Calculated properties

## (10-10)-oriented AlInCu2O4 surface in P-3m1, film thickness 5.3 Å
DFT-r2SCAN results
VBM depth below vacuum: 4.9 eV

## (111)-oriented fluorite-type lutetium dihydride surface in Fm-3m, film thickness 8.7 Å
r²SCAN+D3(BJ) results
vacuum work function: 2.9 eV

## Hf2CO in R-3m, Ta dopant on a Hf site (TaHf), 1 in every 14 substituted
DFT-PBEsol results
electronic DOS in a window of about ±0.4 eV centered on the Fermi energy: 0.281 states/eV per atom

## ZrO2, (100) film, about 8 Å thick
HSE06@PBE results
conduction band minimum below the vacuum level: 3.1 eV

## zinc metal, film, in (10-10) orientation,, approx. thickness 12 Å, Ga instead of the outermost Zn
DFT-PBEsol results
electronic DOS in a window of about ±0.2 eV centered on the Fermi energy: 0.308 states/eV per atom

## (100)-oriented C54 titanium digermanide surface in Fddd, film thickness 6.2 Å
SevenNet-0 (machine-learned potential) results
surface energy γ: 1.0 J/m2

## (11-20)-oriented ZnAlInO4 surface in R3m, film thickness 6.6 Å
DFT-r2SCAN results
surface energy γ: 1.3 J/m2

## Ni2Co3Gd in Cmmm
DFT-PBEsol results
remark: not the ground state
volume: 13 Å^3/atom

## elemental selenium in Cmmm
PBE+D3(BJ) results
electronic DOS in a window of about ±0.4 eV centered on the Fermi energy: 0.549 states/eV per atom

## Al2Sc2YN5 in R3m, Hf dopant on a Sc site (HfSc) (site 2 of 2), 1 in every 8 substituted
DFT-PBE results
remark: doubtful
substitutional energy: -0.6 eV

## hafnium nitride bromide in Pmmn, nanosheet, 1 monolayer
PBE+D3(BJ) results
average nearest-neighbor distance ⟨dNN⟩: 2.334 angstrom
vertical distance between the top and bottom atoms: 5.900 angstrom
lattice parameter a: 3.561 angstrom
b lattice parameter: 4.114 angstrom

## HfSTe in P3m1, Cl substituting for S, 1 in 9
PBE+D3(BJ) results
lattice parameter a: 3.735 angstrom
c-axis lattice parameter: 6.255 angstrom
doped-site bond distance d_avg, averaged over the 3 nearest neighbours: 2.674 angstrom
lattice volume change on a per-atom basis: 0.310 %